formula  space group  case  functional  remark  substitution energy [eV]
TiMoSe4  P-6m2  Sc substituting for Mo, 1 in 4  LDA  doubtful: it includes the strain energy of another functional's geometry  -0.35